DFT results

(0001) face of beta-Si3N4 carrying 6.0 NH2 sites and 6.0 NH sites per nm², band of the skeletal bend at Mo bonded to five C and N (mixed with the skeletal bend at C bonded to Mo and O; 2 modes per cell) at the reacting site after the step Mo(CO)6 → Mo(CO)5* + CO, cell area 1.5 nm²; r2SCAN+rVV10 (remark: the product may have lower forms); proportion of the band due to the named motion: 36 %
Y3NiAl3Ge2 [P-62m, hexagonal], r2SCAN-optimized geometry; LAK; average carrier speed at the Fermi level: 4.73 ×10⁵ m/s
loss of H⁺ from [Mn(C2H3N3)(H2O)5]²⁺ to form [Mn(C2H2N3)(H2O)5]⁺ in aqueous solution, ligand, in any protonation state: 1,2,4-triazole; r2SCAN-D4/SMD//B3LYP-D4 with 12 explicit outer waters (remark: the same calculation in ωB97M-V/SMD missed its lab check; the method's mean absolute error on like measurements is 2.6 log units); acid dissociation constant (pKa) at 25 °C: 7.0
TiCl2* → TiCl* + Cl* on the Si-terminated C54-TiSi2(111) surface; optB88-vdW//rev-vdW-DF2 (remark: the same calculation in rev-vdW-DF2 missed its lab check); reaction barrier measured from the adsorbed reactant: 0.43 eV
BuPO3H2 adsorbed on bare TiN(100), non-dissociative adsorption, θ = 0.56 nm⁻²; r2SCAN+rVV10 (remark: at best metastable, as a reacted form is lower in r2SCAN+rVV10); shortest O_ads–Ti_surf bond distance: 2.11 angstrom; shortest P_ads–N_surf bond distance: 1.66 angstrom; largest change in P-O bond length on adsorption: 0.247 angstrom; largest change in P-C bond length on adsorption: 0.041 angstrom
inward diffusion of H at the stepped Ir(211) surface, the most weakly bound atom of an adsorbed layer of 9.6 H atoms/nm² (7 per cell), with the others left on the surface, from its most stable site on the surface to that up to 2.15 Å deep, no tunneling; r2SCAN+rVV10 + harmonic transition-state theory on rescaled rev-vdW-DF2 geometries and vibrations (remark: not checked against measurements); rate constant at 200 °C expressed as log₁₀(k/s⁻¹): -2.9; rate constant at 300 °C expressed as log₁₀(k/s⁻¹): -0.1; rate constant at 400 °C expressed as log₁₀(k/s⁻¹): 1.8
zirconium thallium carbide MAX phase, r2SCAN-optimized geometry; r2SCAN + SOC + Boltzmann transport with a constant mean free path (remark: the same calculation in r2SCAN missed its lab check; so anisotropic that a polycrystal's value can lie far from the mean); Hall carrier density at 295 K from the absolute value of the average Hall coefficient: 0.470 ×10²² cm⁻³; 295 K Hall mobility per nm of MFP: 6.06 cm2/V·s
monoclinic hafnium dioxide [P2_1/c, monoclinic], F_O, defect charge 0, S = 1/2, O position (3 × Hf, d_avg = 2.08 Å), ~C1 point symmetry; DFT-HSE06; total spin population on the F atoms: 0.01 electrons; total spin population on the Hf atoms: 0.64 electrons; total spin population on the O atoms: 0.35 electrons
Zr-doped rutile TiO2 (1 Zr replacing Ti in 8 formula units), (110) film at -2% biaxial strain, space group Imm2; HSE06 on r2SCAN+rVV10 geometries (remark: not checked against measurements; for one orientation of the dopants); calculated Eg: 3.54 eV
an isolated pair of neutral Rb and Xe atoms, lowest electronic state found, the interaction energy over the bare nuclei's repulsion; scalar-relativistic r2SCAN (remark: not checked against measurements); φ(r = 2.2 Å): 0.000515; φ(r = 2.4 Å): 0.000309; φ(r = 2.6 Å): 0.000182; φ(r = 2.8 Å): 0.000105; φ(r = 3 Å): 6.06e-05; φ(r = 3.25 Å): 3.04e-05
In2O3 in the amorphous phase, In atom (neighbours O at 2.14, 2.15, 2.17, 2.20 and 2.20 Å; nearest metal In at 3.12 Å; 2.14 Å from the defect) at an O vacancy (charge +2; the missing O was bonded to 3 In; nearest metals In at 2.1 Å, In at 2.5 Å, In at 3.3 Å, In at 3.4 Å and In at 3.5 Å); LAK ΔSCF on r2SCAN geometries (remark: not checked against measurements; a learned potential made the glass; includes a lasting rearrangement of the glass; without the cell's charged background, about 0.2 eV higher per unit of positive charge); In 3d XPS binding energy shift vs. the mean over In atoms in the defect-free film: 0.71 eV
amorphous Ta2O5 with 4.7 OH/nm², reaction HfCp2Cl2 → HfC10H10Cl* + Cl* (HfCp2Cl2 = dichlorobis(cyclopentadienyl)hafnium), 1.27 nm² supercell, gas pressure 10 Pa; transition-state theory on HSE06-D3(BJ)//r2SCAN+rVV10 (remark: r2SCAN+rVV10 missed its lab check on sticking probabilities; one patch of a glass that a learned potential made; the slab has a lower form; with estimated vibrations); log10 k_fwd (k_fwd in s⁻¹, adsorbed reactant) at 250 °C: 4.1
sinoite (disilicon dinitride oxide), V_Si, spin-polarized, total moment 1 μB at charge state +1 and 0 μB at charge state 0; DFT-HSE06; donor level (0/+) above Ev: 1.23 eV; donor level (0/+) below Ec: 5.37 eV
Si(100)-(2×1), with one H on each dimer atom, etch step H2O2(g) → H2O (near the surface, with no covalent bond to it) + O (on its neighbour Si and the site's own Si), with the surface's Si-Si (the named bond) parted (the first reaction of H2O2 near the Si-Si back bond of (*Si)SiF3; once the site has reacted with 2 HF), 1.18 nm² cell; rev-vdW-DF2//r2SCAN+rVV10 (remark: not checked against measurements); E_ads before reaction (negative = bound): -0.30 eV; energy of reaction, separated reactants to product: -5.32 eV
scission of surface-bound CCHCHC into surface-bound CHCHC and a carbon adatom on Mo(321); r2SCAN+rVV10//rev-vdW-DF2 (remark: not checked against measurements); energy change of the surface reaction, each species adsorbed on its own: -0.13 eV
amorphous mixed oxide of indium, gallium and zinc in the atomic proportions 1:1:2, O atom (bonded to 2 Ga and 1 Zn; 3.66 Å from the defect) at an O vacancy holding one H (charge -1; as H on metal; the missing O was bonded to 2 Ga and 1 Zn; nearest metals In at 1.8 Å, Zn at 2.1 Å, Ga at 2.7 Å, In at 3.0 Å and Ga at 3.1 Å); LAK on r2SCAN geometries (remark: such values missed their lab check; a learned potential made the glass; it may ionize in a larger cell; metals trap two of the electrons, and in HSE06 such forms are almost never as stable as charge +1); ¹⁷O quadrupole coupling constant (C_Q): 4.60 MHz
alpha-quartz SiO2 [P3221], interstitial Au, net spin 1 μB at charge 0 and 0 μB at charge -1, in a metastable form at charge 0; DFT-r2SCAN (remark: one charge is never the lowest (negative U); such barriers missed their lab check, and real ones can be far lower); classical h⁺ capture barrier (CCD curve crossing, q_initial = -1): 1.00 eV; Marcus barrier for valence-band hole capture by the -1 charge state: 0.57 eV
polar orthorhombic ZrO2 whose cation sites are 6.25% La and 3.12% Ge, with 1.56% of the O sites vacant to compensate, fully relaxed, one Zr29La2GeO63 SQS, uniform switching through the tetragonal P4_2/nmc structure; DFT-PBEsol (remark: not checked against measurements; probably an upper bound); energy barrier for polarization reversal: 24.2 meV per formula unit
CN(a) → C(a) + N(a) over the Al/Rh-terminated RhAl(110) facet; rev-vdW-DF2 (remark: this method missed its lab check); reaction barrier measured from the adsorbed reactant: 2.66 eV
freestanding (210)-oriented brookite (Pbca) TiO2 film 5 cation layers thick, Miller indices referred to a 9.2 × 5.4 × 5.1 Å cell, clean surface; one-shot HSE06 on r2SCAN+rVV10 orbitals and geometries (remark: not checked against measurements; one-shot gaps come out too wide in this compound; the k-mesh can miss a band edge); EA (bulk band edge, mean of both faces): 4.00 eV
zinc-blende GeSi, Ga_Si; DFT-HSE06; shortest Ga–Ge bond length, q = 0: 2.41 angstrom; displacement of Ga from the lattice site in charge state 0: 0.01 angstrom
gold (Au) [Fm-3m, cubic], free-standing 1.43 nm thick (111) film, d = 6 ML, current parallel to [10-1], T = 300 K; RPBE on rescaled r2SCAN geometries (remark: not checked against measurements); width-normalized ballistic conductance: 16.7 G₀/nm; G_ballistic/A: 0.887 ×10¹⁵ S/m²; ballistic conductance per area normalized to the bulk value: 1.02; conductivity relative to bulk at the same constant relaxation time: 0.987
amorphous oxide of In and Ga in the atomic ratio 1:1, Ga atom (bonded to 4 O at 1.80 to 1.89 Å) (the higher in coupling of 2 such), defect-free quenched configuration #4; HSE06 on r2SCAN geometries (remark: such values missed their lab check; a learned potential made the glass); ⁷¹Ga quadrupolar coupling constant C_Q: -14.6 MHz
gaseous NbI, name: niobium monoiodide; B2GP-PLYP-D3(BJ)//ωB97X-D3(BJ) (remark: not checked against measurements); first vertical ionization energy: 6.98 eV; adiabatic ionization potential: 6.93 eV
ZrO2:Nd (Pca2₁, 6.25% cation-site substitution, 1.56% of O sites vacant for charge balance), cell and ions relaxed to zero stress, single Zr30Nd2O63 SQS cell; DFT-HSE06; average low-frequency dielectric constant at constant strain: 25.7; static dielectric tensor component ε11 at fixed strain, with 1 along the long axis a: 21.5; static relative permittivity εr along the b axis at constant strain: 27.0; clamped static relative permittivity along the polar axis c: 28.6
2H-WSe2 [P63/mmc], Cu on W's site; DFT-HSE06 (remark: less sure for a partly filled d or f shell; this method missed its lab check); acceptor level (−/0) above Ev: 0.56 eV; acceptor level (−/0) below Ec: 0.96 eV; double acceptor level (2−/−) above Ev: 1.19 eV; double acceptor level (2−/−) below Ec: 0.32 eV
InGaZnO4 in the amorphous phase, O atom (bonded to 1 In and 2 Zn; 3.77 Å from the defect) at an O vacancy holding two H (charge +2; as one H on metal and a hydroxyl; the missing O was bonded to 3 In; nearest metals In at 2.0 Å, In at 2.1 Å, In at 2.3 Å, Zn at 3.1 Å and In at 3.2 Å); DFT-r2SCAN (remark: such values missed their lab check; a learned potential made the glass; the sign means little, as η is near 1); ¹⁷O quadrupole coupling constant (C_Q): 5.55 MHz; quadrupolar asymmetry: 0.93
Si–Si bond rupture in aqueous medium with F⁻ as the etching species (silicon represented by the cluster Si(OH)F2–SiH3), associative pathway, 3 additional explicit waters, etchant concentration 1 mol/L; PBE0-D3(BJ)/SMD//B3LYP-D4 (remark: this method missed its lab check); Gibbs free energy of the reactant complex relative to the separated reactants at 25 °C: 9.6 kJ/mol; relative Gibbs energy of intermediate 1 (adduct, 25 °C, separated reactants = 0): -5.3 kJ/mol; ΔG_TS2 (Si-Si breaking, T = 25 °C, relative to the free reactants): 65.7 kJ/mol; ΔG(separated reactants → Int2) at 25 °C, with the bond cleaved and a new substituent on the central atom: 44.5 kJ/mol; Gibbs free energy change at 25 °C from the separated reactants to the third transition state (2 H transfers): 45.4 kJ/mol; ΔGPC relative to isolated reactants (T = 25 °C): -100.6 kJ/mol
HfO⁺ + O + 2e⁻ channel in electron ionization of gaseous HfO2; r2SCAN-D4//ωB97X-D3(BJ) (remark: not checked against measurements); 0 K thermochemical limit for the reaction: 13.60 eV
gas-phase dissociation Ru(Me-amd)(CO)⁻ → Ru(CO) + Me-amd⁻, Me-amd: N,N'-dimethylacetamidinato; ωB97M-V//ωB97X-D3(BJ) (remark: not checked against measurements); energy change on dissociation at 0 K: 2.64 eV
the gas-phase dissociative electron attachment e⁻ + Et2O → CH3CH2OCH2⁻ + CH3, parent molecule: diethyl ether; PBE0-D3(BJ)//ωB97X-D3(BJ) (remark: not checked against measurements); 0 K thermochemical limit for the reaction: 3.83 eV
clean Cu(111), ordered monolayer of the phosphonic acid C11H25O3P (R-PO(OH)2 → RPO3H* + ½ H2, R = undecyl), surface density 5.21 molecules per nm², 2 in each cell; BEEF-vdW on rev-vdW-DF2 geometries (remark: this kind of calculation missed its lab check; such changes were mostly too negative); ΔΦ: -0.91 eV